First-principles data

Crystal & Symmetry & Functional & G [GPa] & E [GPa] \\
\hline
Ba4SbAsO & I4mm & r2SCAN+rVV10 & 21 & 52 \\
Sr2BN2Cl & Pnma & DFT (r2SCAN) & 20 & 53 \\
Bi$_3$VO$_7$ & #2 & DFT (r2SCAN) & 27 & 64 \\
Ti$_4$VBi$_2$ & #140 & DFT (r2SCAN) & 42 & 106 \\
Ag$_2$BeSnTe$_4$ & #121 & r2SCAN+rVV10 & 16 & 43 \\
SnF$_3$ & #225 & DFT (r2SCAN) & 15 & 42 \\
BeWO$_4$ & #13 & DFT (r2SCAN) & 50 & 119 \\
RbInMo2O8 & P-3m1 & DFT (r2SCAN) & 18 & 45 \\
Fe$_{13}$Si$_3$ & #221 & DFT (r2SCAN) & 47 & 130 \\
BaYF$_5$ & #15 & DFT (r2SCAN) & 33 & 86 \\
CaAlO(BO$_3$) & #37 & DFT (r2SCAN) & 30 & 81 \\
Zr$_3$NbC$_4$ & #221 & DFT (r2SCAN) & 189 & 454 \\